Calculated properties

At the r2SCAN+rVV10 level, a loss peak (mostly the bend of OH bonded to Al and Si) in the infrared difference spectrum (after less before, reacting groups only, field normal to the surface, 20 cm-1 line width) of the step Al-O-H* + Hf(NMe2)4 → Al-O-Hf(NMe2)3* + HNMe2 (earlier: AlMe3 monomer binds at O-H and loses Me as CH4, then H2O replaces the grafted group's Me with OH, releasing CH4 (twice)) on hydroxylated α-cristobalite SiO2(101) (single silanols, 4.9 OH/nm²) (computational cell 1.6 nm² in area) (remark: such values missed their lab check in r2SCAN+rVV10; the product may have lower forms) shows a harmonic frequency ω of 1146 cm-1.